- isolated (110)-oriented ZnO slab with 10 cation planes, cut from the F-43m zinc blende structure, 6 H$_{2}$O adsorbed per side per 58 Å², (2×2) surface unit cell, indices of the 4.5 × 4.5 × 4.5 Å bulk cell: r2SCAN+rVV10 (remark: not checked against measurements) energy with respect to bulk wurtzite (P63mc) and gas-phase H$_{2}$O at 0 K -111.2 meV per cation, ΔE of the parent bulk phase versus wurtzite (P63mc) 17.1 meV per cation
- one Cl atom replacing one O atom in amorphous Ga-Zn oxide (Ga:Zn atomic ratio 5:1), at the oxygen site bound to gallium at 1.81 and 1.92 Å and to zinc at 2.02 Å before defect formation: HSE06 (remark: a learned potential made the glass; not checked against measurements; one site in one model; the ion has left its site, so it's more like an interstitial near a neutral vacancy; includes a lasting rearrangement of the glass) transition level ε(+1/-1) measured down from the CBM -0.21 eV
- zinc-blende GaAs (F$\bar{4}$3m), pair made of a magnesium-on-gallium substitution and a missing arsenic atom, charge +1, spin 1/2, about C3v symmetry, nucleus: As with 4 Ga at 2.45 to 2.46 Å, 6.03 Å from the atom with the most spin, mean of 6 alike: HSE06 (remark: this charge is never the stable one; not fully relaxed; the isotropic part lacks core polarization; in a test radical the isotropic part was over 25% off the all-electron value) isotropic part of the ⁷⁵As hyperfine interaction 15.4 MHz, ⁷⁵As anisotropic HFCC (A∥ − A$_{iso}$)/2 1.23 MHz
- additional H atom in a-TaC, one simulation cell, energetically preferred site, four Ta atoms at 2.04, 2.08, 2.22 and 2.48 Å, ZPE neglected: RPBE on rescaled r2SCAN geometries (remark: not checked against measurements; the glass itself settled at a site, which makes this unsure; a learned potential made the glass) incorporation energy per atom at the most stable site (H$_{2}$ gas reference) -0.32 eV
- reaction Mo((CH3)3CN)2(N(CH3)2)2* + O* → Mo((CH3)3CN)2(CH3NCH2)(N(CH3)2)* + OH* on Mo(321) precovered with 7.8 O per nm², periodic surface cell of 1.67 square nanometres: optB88-vdW//rev-vdW-DF2 (remark: the same calculation in rev-vdW-DF2 missed its lab check on clean surfaces' barriers; the layer rearranges into a higher form than its reference, and a lower one may exist; the clean surface's cell may differ in width; the clean surface's value is doubtful) transition-state energy relative to that on the clean surface, both referenced to the gas phase 2.87 eV
- Si(NH$_{2}$)$_{2}$(OH)-NHSiH$_{3}$ + H2O reaction in aqueous solution (Si–N cleavage, silicon nitride cluster model), pure water, 6 explicit water molecules added, via the associative pathway: ωB97M-V/SMD//B3LYP-D4 (remark: this method missed its lab check) ΔE(IM3, adduct) relative to separated reactants -87.8 kJ mol⁻¹, electronic energy change from the separated reactants to the fourth transition state (transfer of hydrogen) -32.6 kJ mol⁻¹, ΔE(INT4, adduct) vs. separated reactants -48.9 kJ mol⁻¹, hydrogen-transfer TS5 electronic energy relative to separated reactants -48.3 kJ mol⁻¹, ΔE$_{el}$(INT5, adduct) vs. separated reactants -56.1 kJ mol⁻¹, TS6 electronic energy relative to the reactant asymptote, Si-N bond cleavage -51.7 kJ mol⁻¹
- non-crystalline In–Ga–Zn oxide with [In]:[Ga]:[Zn] = 1:2:1, O atom (neighbours Ga at 1.86 Å (which has 4 O), Ga at 1.93 Å (4 O), Ga at 2.14 Å (5 O), Zn at 2.24 Å (6 O)), defect-free, melt-quenched sample 7, broadened by 1 eV, energy scale aligned to the experimental peak of ZnO: r2SCAN with a full core hole (remark: such values missed their lab check; a learned potential made the glass) O K-edge absorption onset at a cross section of 0.25 Mb 532.70 eV, E$_{centroid}$ (O K-edge XAS, 528–548 eV) 538.52 eV, photon energy of the 1st of 2 absorption maxima at the oxygen K edge 534.6 eV, photon energy of O K-edge absorption peak 2 of 2 538.0 eV
- wurtzite BeO (P63mc), vacancy of O next to interstitial H, charge -3, atom: Be with 1 H at 1.33 Å, 1 O at 1.80 Å and 4 Be at 1.89 to 2.04 Å, 1.3 Å from the defect: r2SCAN ΔSCF (remark: such values missed their lab check, which had only other elements; functionals differ on Be's initial-state shifts) initial-state Be 1s binding-energy shift with respect to the pristine crystal -4.33 eV, final-state term of the Be 1s CLS (referenced to the defect-free bulk) -1.41 eV
- W (Im-3m), ordered alloy with Mg on 1 of 16 W sites, neutral W15Mg cell of symmetry Pm-3m, in tension along [100], other stresses relaxed: r2SCAN energy relative to the unstrained structure at 15% tensile strain 265.7 meV/atom, energy relative to the unstrained structure at 17.5% tensile strain 328.0 meV/atom, energy relative to the unstrained structure at 20% tensile strain 387.1 meV/atom
- alpha-Al2O3 (R-3c), Ga on Al's site next to a vacancy of Al, charge -1, spin 1, about C1 symmetry, nucleus: O with 4 Al at 1.86 to 2.01 Å, 2.5 Å from the atom with the most spin: r2SCAN on HSE06 geometries net spin within the atom's Voronoi cell 0.119 electrons
- clean 2×1-reconstructed Si$_{0.75}$Ge$_{0.25}$(001) surface, band of the Si-H stretch of SiH bonded to three Si (one mode per cell) at the reacting site after the step AsH3(g) → AsH2* + H* (at the two atoms of one dimer (bare Si and bare Si)), slab model with a cell area of 2.4 nm²: PBEsol (remark: the product may have lower forms) harmonic frequency ω 2096 1/cm
- aqueous half-reaction [WO2F2(OH)(H2O)]⁻ + H⁺ + e⁻ ⇌ [WOF2(OH)2]⁻ + H2O: ωB97M-V/C-PCM//B3LYP-D4 with no outer waters (remark: the same calculation in ωB97M-V/SMD missed its lab check) standard electrode potential relative to the standard hydrogen electrode (SHE) -0.47 V
- 8-formula-unit SrZrO$_{3}$ perovskite supercell with 1 Nb substituted for Zr and 1 N for O, lowest-energy configuration found, zero stress, space group P1, pseudocubic axes with a ≤ b ≤ c: PBEsol on r2SCAN+rVV10 geometries (remark: not checked against measurements) average BEC of Nb along a 6.42 e, mean Born effective charge Z*$_{bb}$ of Nb 6.43 e, average dynamical effective charge of niobium in the c direction 6.57 e, average BEC of O along a -2.89 e, mean Born effective charge Z*$_{bb}$ of O -2.90 e, average dynamical effective charge of oxygen in the c direction -2.76 e
- SiO$_{2}$(101) (α-cristobalite, 4.9 single silanols/nm²), reaction B-O-H* + ZrCl4 → B-O-ZrCl3* + HCl (next cycle's ligand exchange; following O-H* + BCl3 → O-BCl2* + HCl and then O-BCl2* + H2O → O-BCl(OH)* + HCl and then O-BCl(OH)* + H2O → O-B(OH)2* + HCl; the grafted B is bonded to one O of the surface), computational cell spanning 1.63 nm^2: transition-state theory on rev-vdW-DF2//r2SCAN+rVV10 (remark: r2SCAN+rVV10 missed its lab check on barriers; the products lie above the transition state) base-10 logarithm of the forward reaction rate constant (s⁻¹) from the adsorbed complex at 400 °C 8.8
- bare monoclinic HfO2(001), surface O atom (bonded to 2 Hf; level with the adsorbate-free surface's top heavy atom) beside intact adsorbed SiMe3Cl, coverage 0.95 per nm²: r2SCAN+rVV10 (remark: the surface is metastable, as it has a lower form; at best metastable, as a reacted form is lower; a bond of the surface opens) smallest bonded O–Hf distance 1.95 Å, longest O–Hf bond length 2.02 Å
- Ga$_{2}$O$_{3}$ with an amorphous structure, O atom (bonded to 3 Ga; 3.50 Å from the defect) at interstitial H (charge -1; as a hydroxyl; nearest metals Ga at 2.4 Å, Ga at 2.5 Å, Ga at 2.7 Å, Ga at 2.9 Å and Ga at 3.2 Å): HSE06 on r2SCAN geometries (remark: such values missed their lab check; a learned potential made the glass; metals trap two of the electrons; includes a lasting rearrangement of the glass) ¹⁷O NMR quadrupolar coupling parameter C_Q 5.98 MHz